Simulation summary

Formula; Space group; Theory; Volume [Å³/atom]
tetragonal GaHgS₂; I4/mcm; hybrid DFT (HSE06); 22.9